compound	space group	case	functional	remark	result
tetragonal Ta₄CoSi	I422	uniaxially strained by +1.6% along [110]	HSE03+SOC	-	computed VBM–CBM gap 0.00 eV
iridarsenite (IrAs₂)	P2₁/c	-	PET-OMat-S (machine-learned potential)	-	lattice thermal conductivity (κ_xx + κ_yy + κ_zz)/3 at 300 K 26.83 W m-1 K-1; direction-averaged lattice contribution to the thermal conductivity at 300 K with every element isotopically pure 26.94 W m-1 K-1
trigonal MoTa₂W₃	P3̄m1	-	PET-OMat-S (machine-learned potential)	without LO-TO splitting	highest Γ-point phonon frequency 224 cm⁻¹
Cr2MoFe	Fm-3m	on the lattice of V2MoFe	PBEsol	-	net magnetic moment μ 0.53 μ_B/atom